formula & space group & theory & absorption of a small sphere in water (400 to 700 nm) [μm²/μm³] & absorption of a small sphere in water (700 to 1350 nm) [μm²/μm³] \\
\hline
GaZn2CuSr & Imm2 & DFT (r2SCAN) & 24 & 3.7 \\
Ba2RuPtP & P4/nmm & r²SCAN+rVV10 & 13 & 9.3 \\
LaScPt2Al & I-4m2 & DFT (r2SCAN) & 21 & 6.0 \\
WAlSi & P3212 & DFT (r2SCAN) & 7.5 & 4.2 \\
ZnIr2Zr2 & Immm & DFT (r2SCAN) & 14 & 4.9 \\
ScPd5Ga2 & I4/mmm & DFT (r2SCAN) & 11 & 5.2 \\
Al3Sc5C4 & P4/mbm & DFT (r2SCAN) & 14 & 4.8 \\
RhMg4Ge & C2/c & DFT (r2SCAN) & 16 & 5.0 \\
AuLa4SeS2 & P2/m & r²SCAN+rVV10 & 28 & 9.4 \\
HfN & P63/mmc & DFT (r2SCAN) & 25 & 2.7 \\
ZnLaCaSi3 & Fmmm & DFT (r2SCAN) & 14 & 7.7 \\
Ni3CdN & Pm-3m & DFT (r2SCAN) & 16 & 9.9 \\